First-principles data

* Ru(0001) (clean) vs. a-SiO2 (4.1 OH nm⁻²), initial uptake of tricarbonyl(trimethylenemethane)ruthenium after the inhibitor acetic acid (100 Pa; a full layer wherever it stays), precursor supplied at 10 Pa: transition-state theory on optB88-vdW//r2SCAN+rVV10 (no better than guessing on published processes) (remark: r2SCAN+rVV10 missed its lab check on sticking probabilities; first steps on ideal surfaces, not a film's selectivity; one patch of a glass that a learned potential made; the limits are for a further step that takes 1 s or no time; the reference surface relaxed to a lower form; the slab has a lower form; this approach missed its lab check on selectivity; uptake on Ru(0001) is rough; uptake on SiO2 may be too high) lower bound on log10(r_uptake on Ru(0001) / r_uptake on SiO2) at 150 °C -9.7, upper limit of log10(R_Ru(0001)/R_SiO2) for uptake at 150 °C -8.2